| Compound | Symmetry | System | Theory | Remark | Result |
|---|---|---|---|---|---|
| Cu2NiSn | R3m | - | DFT (LDA) | - | density of states N(E) averaged over approximately EF ± 0.2 eV 0.423 states/eV per atom |
| La2Au4Zn2AlGa | C222 | +5.4% shear strain between [100] and [010] | DFT (r2SCAN) | doubtful: the k-mesh, or the interpolation on it, may be too coarse | density of states N(E) averaged over approximately EF ± 0.2 eV 0.608 states/eV per atom |
| B4Ta3 | Immm | (001)-plane biaxial strain: +2.4% | SCAN | - | density of states N(E) averaged over approximately EF ± 0.2 eV 0.273 states/eV per atom |
| MnOsSi2 | P2_1 | - | DFT (LDA) | - | density of states N(E) averaged over approximately EF ± 0.2 eV 0.726 states/eV per atom; spin polarisation in the vicinity of the Fermi level -18.38 %; highest spin magnetic moment among all atomic sites 0.520 μB |
| Hf2ZnAl | Pmmm | - | DFT (LDA) | - | density of states N(E) averaged over approximately EF ± 0.2 eV 0.667 states/eV per atom; mean magnitude of the group velocity on the Fermi surface 3.704 10⁵ m/s |
| gallium monoselenide (GaSe) | I4/mmm | - | DFT-PBEsol | - | density of states N(E) averaged over approximately EF ± 0.2 eV 0.218 states/eV per atom; mean magnitude of the group velocity on the Fermi surface 4.529 10⁵ m/s |
| AlAuCu2Mg4 | C2/m | shear strain of +2.25% between the [100] and [010] directions | hybrid DFT (HSE06) | - | density of states N(E) averaged over approximately EF ± 0.2 eV 0.215 states/eV per atom |
| AgO3Y | R-3c | - | DFT (r2SCAN) | - | density of states N(E) averaged over approximately EF ± 0.2 eV 0.183 states/eV per atom |